| formula | symmetry | functional | bulk modulus [GPa] |
|---|---|---|---|
| Zr5CuSb3 | P63/mcm | DFT-r2SCAN | 124 |